Computed values

a shorted capacitor of polar (Pca21) HfO2 (111) between Re(0001) electrodes, 6 cation planes thick, hcp Re strained to fit the film, abrupt single-domain model, polarization counted from cubic fluorite by PBEsol on r²SCAN+rVV10 geometries (remark: the same calculation in r2SCAN+rVV10 missed its lab check; includes any change in the interface's bonding) -> change in the electron barrier on polarization switching (pointing away from the electrode minus toward it) -0.18 eV
(001)-oriented polar orthorhombic HfO$_{2}$ (space group Pca2_1) between short-circuited titanium-terminated TiN(111) electrodes, 8 cation planes thick, rock-salt TiN strained to fit the film, abrupt single-domain model, polarization counted from cubic fluorite, with 1/2 O removed for each outermost cation at its top interface, at the top electrode by spin-polarized r²SCAN+rVV10 on geometries relaxed without spin (remark: the same calculation in r2SCAN+rVV10 missed its lab check; electrons in the film probably pin an interface's barrier; includes any change in the interface's bonding) -> change in the electron barrier on polarization switching (pointing away from the electrode minus toward it) 0.88 eV
orthorhombic (Pca2_1) Hf$_{0.5}$Zr$_{0.5}$O$_{2}$(111) ferroelectric capacitor with Ru(0001) electrodes at zero bias, 6 cation planes thick, ordered alloy, hcp Ru strained to fit the film, single domain, polarization counted from cubic fluorite, with Ga in place of all the outermost cations and 1/2 O removed for each outermost cation at its top interface, at the bottom electrode by RPBE on r²SCAN+rVV10 geometries (remark: the same calculation in r2SCAN+rVV10 missed its lab check; an interface reacted; includes any change in the interface's bonding) -> change in the electron barrier on polarization switching (pointing away from the electrode minus toward it) -0.15 eV
(001)-oriented polar orthorhombic Hf$_{0.5}$Zr$_{0.5}$O$_{2}$ (space group Pca2_1) between short-circuited boron-terminated TiB$_{2}$(0001) electrodes, 8 cation planes thick, ordered alloy, AlB2-type TiB2 strained to fit the film, abrupt single-domain model, polarization counted from cubic fluorite by TASK on r²SCAN+rVV10 geometries (remark: the same calculation in r2SCAN+rVV10 missed its lab check; includes any change in the interface's bonding) -> change in the electron barrier on polarization switching (pointing away from the electrode minus toward it) -1.11 eV
zero-bias junction of w-Al$_{0.67}$Sc$_{0.33}$N(0001) with Ti-terminated TiN(111) on both sides, 8 cation planes thick, ordered alloy with zigzag chains of the rarer cation, rock-salt TiN strained to fit the film, abrupt single-domain model, with Al in place of all the outermost cations at its top interface, at the top electrode by TASK on r²SCAN+rVV10 geometries (remark: the same calculation in r2SCAN+rVV10 missed its lab check; the electrode is strained by up to 5.6%; includes any change in the interface's bonding) -> change in the electron barrier on polarization switching (pointing away from the electrode minus toward it) -1.05 eV
orthorhombic (Pca2_1) HfO$_{2}$(001) ferroelectric capacitor with W(110) electrodes at zero bias, 8 cation planes thick, bcc W strained to fit the film, abrupt single-domain model, polarization counted from cubic fluorite, with 1/2 O added and 1/2 H added for each outermost cation at its top interface, at the top electrode by TASK on r²SCAN+rVV10 geometries (remark: the same calculation in r2SCAN+rVV10 missed its lab check; includes any change in the interface's bonding) -> change in the electron barrier on polarization switching (pointing away from the electrode minus toward it) 0.03 eV
orthorhombic (Pca2_1) Hf$_{0.5}$Zr$_{0.5}$O$_{2}$(001) ferroelectric capacitor with Hf(0001) electrodes at zero bias, 8 cation planes thick, ordered alloy, hcp Hf strained to fit the film, abrupt single-domain model, polarization counted from cubic fluorite by TASK on r²SCAN+rVV10 geometries (remark: the same calculation in r2SCAN+rVV10 missed its lab check; the electrode is strained by up to 5.1%; includes any change in the interface's bonding) -> change in the electron barrier on polarization switching (pointing away from the electrode minus toward it) -0.57 eV
wurtzite Al$_{0.67}$Sc$_{0.33}$N(0001) film sandwiched between two Mo(110) electrodes under short-circuit boundary conditions, 8 cation planes thick, ordered alloy with zigzag chains of the rarer cation, bcc Mo strained to fit the film, abrupt single-domain model, with Ru in place of the metal of the electrode's first plane at its top interface, at the top electrode by LDA on r²SCAN+rVV10 geometries (remark: the same calculation in r2SCAN+rVV10 missed its lab check; an electrode reconstructed; includes any change in the interface's bonding) -> change in the electron barrier on polarization switching (pointing away from the electrode minus toward it) 0.22 eV
wurtzite AlN(0001) film sandwiched between two Pt(111) electrodes under short-circuit boundary conditions, 8 cation planes thick, fcc Pt strained to fit the film, abrupt single-domain model, with 2/3 N added for each outermost cation at its top interface, at the bottom electrode by RPBE on r²SCAN+rVV10 geometries (remark: the same calculation in r2SCAN+rVV10 missed its lab check; an electrode reconstructed; includes any change in the interface's bonding) -> change in the electron barrier on polarization switching (pointing away from the electrode minus toward it) 0.01 eV
(001)-oriented polar orthorhombic Hf$_{0.5}$Zr$_{0.5}$O$_{2}$ (space group Pca2_1) between short-circuited titanium-terminated TiN(111) electrodes, 8 cation planes thick, ordered alloy, rock-salt TiN strained to fit the film, abrupt single-domain model, polarization counted from cubic fluorite, with 1/2 O removed for each outermost cation at its top interface, at the top electrode by RPBE on r²SCAN+rVV10 geometries (remark: the same calculation in r2SCAN+rVV10 missed its lab check; includes any change in the interface's bonding) -> change in the electron barrier on polarization switching (pointing away from the electrode minus toward it) 0.61 eV
(001)-oriented polar orthorhombic HfO$_{2}$ (space group Pca2_1) between short-circuited nitrogen-terminated WN(0001) electrodes, 8 cation planes thick, NiAs-type WN strained to fit the film, abrupt single-domain model, polarization counted from cubic fluorite by LDA on r²SCAN+rVV10 geometries (remark: the same calculation in r2SCAN+rVV10 missed its lab check; the electrode is strained by up to 6.7%; an electrode reconstructed; includes any change in the interface's bonding) -> change in the electron barrier on polarization switching (pointing away from the electrode minus toward it) -2.93 eV
a shorted capacitor of polar (Pca21) Hf0.5Zr0.5O2 (111) between Pt(111) electrodes, 6 cation planes thick, ordered alloy, fcc Pt strained to fit the film, abrupt single-domain model, polarization counted from cubic fluorite, with 1/2 H added for each outermost cation at its top interface, at the bottom electrode by r²SCAN+rVV10 (remark: this method missed its lab check; an electrode reconstructed; includes any change in the interface's bonding) -> change in the electron barrier on polarization switching (pointing away from the electrode minus toward it) 0.06 eV, effective screening length 0.008 Å